DFT results

* YRh2Sn (space group I4/mmm, no. 139): DFT-LDA volume 17.2 Å³/atom